{"compound": "S substituting for Si at the coincidence interface of B20 CoSi(001) with Ta-terminated WC-type TaN(0001)", "system": "substituting for Si 1.1 Å from the interface plane, one solute atom per 1.54 nm², matched at 8:21 surface cells, rotated by 0°, TaN strained by -0.5% and -1.5%", "method": "DFT-r2SCAN", "remark": "not checked against measurements; an idealized interface, with no sites tried inside the TaN; the host has moments that may be an artifact; the interface was relaxed in a higher electronic state", "solute binding energy relative to a substitutional site in bulk CoSi, negative if bound [eV]": -1.17}
{"compound": "Si substituting for Co at the coincidence interface of B20 CoSi(001) with TiN(001)", "system": "substituting on the most open Co site, one antisite atom per 0.77 nm², matched at 4:9 surface cells, rotated by 0°, TiN strained by -2.4% and -2.4%", "method": "DFT-r2SCAN", "remark": "not checked against measurements; an idealized interface, with no sites tried inside the TiN; the host has moments that may be an artifact; the interface was relaxed in a higher electronic state; the antisite atom relaxes over 1 Å off that site", "solute binding energy relative to a substitutional site in bulk CoSi, negative if bound [eV]": -1.70}